{"compound": "decomposition of *CHC to *CH and *C on I-modified Ru(0001) (I adatom coverage 5.9 nm⁻²)", "system": "1.02 nm² cell", "method": "RPBE//rev-vdW-DF2", "activation energy from the adsorbed reactant [eV]": 1.15, "reverse reaction barrier with respect to separately adsorbed products [eV]": 1.40, "TS energy shift, covered minus clean surface, gas-referenced [eV]": 1.40}
{"compound": "elementary step MoO2I* → MoOI* + O* on O-covered Mo(110) with 6.2 preadsorbed O atoms per nm²", "system": "1.12 nm² cell", "method": "r2SCAN+rVV10//rev-vdW-DF2", "remark": "the same calculation in rev-vdW-DF2 missed its lab check on clean surfaces' barriers; the layer rearranges into a higher form than its reference, and a lower one may exist", "activation energy from the adsorbed reactant [eV]": 0.29, "reverse reaction barrier with respect to separately adsorbed products [eV]": 1.16}